Simulation summary

TaSe2, sheet, parallel-stacked bilayer, Se on top of Ta / rVV10 / DOS near E_F (about ±0.2 eV) 0.609 states/eV per atom / interlayer binding energy E_b of the two sheets 0.434 J m⁻²